Formula  Space group  Functional  CBM effective mass [m0]
USn2F8  C2/m  r²SCAN+rVV10  32.00
BaLaF5  C2/c  r2SCAN  44.00
Na3Fe(CO3)(PO4)  P21/m  r²SCAN+U  1.60
Ag2F3Rb  Pmmn  r2SCAN  0.51
C9H11FN2O3  P-1  r²SCAN+rVV10  2.60
C10H14ClN5O4  P21/m  r²SCAN+rVV10  12.00
Cd2F8MoNa  Cmmm  r²SCAN+U  0.57
Br6HgNpSn  P312  r²SCAN+rVV10  19.00
BrCa4PS2  P2/m  r2SCAN  0.45
SrHf15O31  P1  r2SCAN  3.70
CsLiAc2O4  Cmcm  r2SCAN  0.72
CaCeLi2Te4  P2/m  r²SCAN+rVV10  42.00
AgCl8Li2Re  P2/m  r²SCAN+rVV10  0.59
Cd2Rb2SSe2  C2/m  r²SCAN+rVV10  0.25
Ba3Lu2O5Te  P4/mmm  r2SCAN  0.52
Ba2YCu3O6F  Pmmm  r2SCAN  0.96
NaBrF4  I4/mcm  r2SCAN  1.20
Ag2CaF9Rb3  P-3m1  r2SCAN  4.20
CeRhSi  Pnma  r2SCAN  2.20
lithium zinc germanate (Li2ZnGeO4)  Pmn21  r2SCAN  0.40
CaSn3S4  Pm  r²SCAN+rVV10  0.23
C9H8Br2O3  P21  r²SCAN+rVV10  3.90
double perovskite Eu2MnNiO6  -  r²SCAN+U  7.30
Bi3KLi2S6  C2/m  r2SCAN  0.33